DFT results

When a surface Si atom (bonded to 4 O; 2.9 Å below the surface's top heavy atom; one of 4 alike) of α-cristobalite SiO2(101) with 4.9 single silanols per nm² is calculated with HSE06 ΔSCF on r2SCAN+rVV10 geometries (remark: its lab check passed, but had no case like this), the vacuum-referenced Si 2p3/2 core-level binding energy calibrated against one experimental peak is 108.67 eV.

When a Si atom (bonded to 3 H and N) of intact adsorbed SiH3(NiPr2) on amorphous Al2O3 with 7.2 F atoms/nm² (surface concentration Γ = 0.90 nm⁻²) is calculated with r2SCAN ΔSCF on r2SCAN+rVV10 geometries (remark: its lab check passed, but had no case like this; one small patch, and a learned potential made the glass; the surface is metastable, as it has a lower form; a bond of the surface opens), the E_B(Si 2p3/2) (adsorbate-free surface E_vac = 0, calibrated to one experimental line) is 107.79 eV.

When a surface Si atom (bonded to 3 Si, and to Cl of the adsorbate; 0.4 Å below the adsorbate-free surface's top heavy atom) beside intact adsorbed Si2Cl6 on bare Si(100) in the p(2×2) buckled-dimer reconstruction (surface concentration Γ = 0.85 nm⁻²) is calculated with PBEsol ΔSCF on r2SCAN+rVV10 geometries (remark: its lab check passed, but had no case like this; at best metastable, as a reacted form is lower), the E_B(Si 2p3/2) (adsorbate-free surface E_vac = 0, calibrated to one experimental line) is 105.24 eV and the XPS chemical shift of Si 2p3/2 from the substrate component is 0.90 eV.

We ran RPBE ΔSCF on r2SCAN+rVV10 geometries on a surface Si atom (bonded to H, 3 Co and 3 Si; 0.1 Å below the adsorbate-free surface's top heavy atom) beside reacted SiH3(NiPr2) (split into C6H16NSi (on Co and Si) and H (on Co and Si)) on adsorbate-free CoSi2(111) cut to expose an intact Si-Co-Si sandwich layer (surface concentration Γ = 0.91 nm⁻²) (remark: its lab check passed, but had no case like this; other products may be lower) and found that its Si 2p3/2 core-electron binding energy (CEBE) from E_F on a scale anchored to one measured line is 99.19 eV and its XPS chemical shift of Si 2p3/2 from the substrate component is -0.30 eV.

When a surface Si atom (bonded to 4 Ni and Si, and to Br of the adsorbate; 0.1 Å above the adsorbate-free surface's top heavy atom; one of 2 alike) beside reacted Br2 (split into 2 × Br (on Si)) on clean NiSi(010) (Pnma setting, b the shortest axis) (surface concentration Γ = 0.89 nm⁻²) is calculated with r2SCAN ΔSCF on r2SCAN+rVV10 geometries (remark: its lab check passed, but had no case like this; the thin slab distorts; the surface is metastable, as it has a lower form; other products may be lower), the Si 2p3/2 core-electron binding energy (CEBE) from E_F on a scale anchored to one measured line is 99.76 eV, the XPS chemical shift of Si 2p3/2 from the substrate component is 0.20 eV, the initial-state term of ΔE_B(Si 2p3/2) relative to the substrate line is 0.14 eV and the final-state (screening) contribution to the Si 2p3/2 binding energy shift from the substrate line is 0.06 eV.

We ran RPBE ΔSCF on r2SCAN+rVV10 geometries on a surface Si atom (bonded to 3 Si and 4 Ti, and to C of the adsorbate; 0.1 Å above the adsorbate-free surface's top heavy atom) beside intact adsorbed acetone on bare (001) surface of C54-TiSi2 (surface concentration Γ = 0.64 nm⁻²) (remark: its lab check passed, but had no case like this; the thin slab distorts; the surface is metastable, as it has a lower form) and found that its Si 2p3/2 core-electron binding energy (CEBE) from E_F on a scale anchored to one measured line is 99.34 eV and its XPS chemical shift of Si 2p3/2 from the substrate component is 0.26 eV.

When a surface Si atom (bonded to 3 N, and to I of the adsorbate; 1.5 Å below the adsorbate-free surface's top heavy atom) beside reacted HfI4 (split into HfI3 (on N) and I (on Si)) on amorphous Si3N4 slab terminated by NH2 (4.3 nm⁻²) and NH (4.3 nm⁻²) (surface concentration Γ = 0.86 nm⁻²) is calculated with HSE06 ΔSCF on r2SCAN+rVV10 geometries (remark: its lab check passed, but had no case like this; one small patch, and a learned potential made the glass; the surface is metastable, as it has a lower form; other products may be lower), the E_B(Si 2p3/2) (adsorbate-free surface E_vac = 0, calibrated to one experimental line) is 105.88 eV and the XPS chemical shift of Si 2p3/2 from the substrate component is 0.61 eV.

When a surface Si atom (bonded to Si and 2 Ge, and to Si of the adsorbate; 0.1 Å below the adsorbate-free surface's top heavy atom) beside the adsorbed product of the step Si-H* + SiH2Cl2 → Si-SiH2Cl* + HCl on Si0.5Ge0.5(100)-(2×1) with the dangling bond of every dimer atom saturated by one H (surface concentration Γ = 0.82 nm⁻²) is calculated with r2SCAN ΔSCF on r2SCAN+rVV10 geometries (remark: its lab check passed, but had no case like this; one random arrangement of the alloy; the product may have lower forms), the E_B(Si 2p3/2) (adsorbate-free surface E_vac = 0, calibrated to one experimental line) is 103.98 eV, the XPS chemical shift of Si 2p3/2 from the substrate component is 0.03 eV, the initial-state term of ΔE_B(Si 2p3/2) relative to the substrate line is -0.09 eV and the final-state (screening) contribution to the Si 2p3/2 binding energy shift from the substrate line is 0.12 eV.

When a Si atom (in C3H9Si; bonded to 3 C, and to 3 Ru of the surface) of reacted SiMe3Cl (split into C3H9Si (on Ru) and Cl (on Ru)) on bare Ru(0001) (coverage 0.99 per nm²) is calculated with PBEsol ΔSCF on r2SCAN+rVV10 geometries (remark: its lab check passed, but had no case like this; other products may be lower), the Si 2p3/2 core-electron binding energy (CEBE) from E_F on a scale anchored to one measured line is 99.72 eV.